Simulation summary

| compound | space group | theory | alloy formation enthalpy from the F-43m parent compounds ZnS and CdS [meV atom⁻¹] |
|---|---|---|---|
| ZnCdS2 | P-4m2 | AM05 | 17.09 |